Compound  Symmetry  System  Method  Result
silicon carbide  F-43m  primary C recoil, E_recoil = 22.6 eV, single run, T = 0 K, N = 184 atoms, CN = 4 (Si), PKA direction [1 0.08 0.09], 55° off the PKA→Si bond vector, impact parameter b = 0.5 Å to C 4.3 Å ahead  r²SCAN molecular dynamics  distance between the recoiling atom and its original site 2.36 fs into the recoil 0.44 Å; distance between the recoiling atom and its original site 3.55 fs into the recoil 0.65 Å; distance between the recoiling atom and its original site 4.78 fs into the recoil 0.85 Å; distance between the recoiling atom and its original site 7.47 fs into the recoil 1.25 Å; distance between the recoiling atom and its original site 10.56 fs into the recoil 1.66 Å; distance between the recoiling atom and its original site 16.66 fs into the recoil 2.37 Å
AlN  P63mc  recoiling N atom, wurtzite structure, bonded to 4 Al, 192-atom cell at 0 K, kicked about 3° off [10-10], 59° from pointing at a bonded neighbour, on a line that passes 0.5 Å from the Al atom 3.6 Å ahead, one trajectory after a recoil of 15.7 eV  r²SCAN molecular dynamics  distance between the recoiling atom and its original site 2.29 fs into the recoil 0.33 Å; distance between the recoiling atom and its original site 3.83 fs into the recoil 0.55 Å; distance between the recoiling atom and its original site 5.39 fs into the recoil 0.75 Å; distance between the recoiling atom and its original site 7.88 fs into the recoil 1.06 Å; distance between the recoiling atom and its original site 11.59 fs into the recoil 1.44 Å; distance between the recoiling atom and its original site 17.26 fs into the recoil 1.87 Å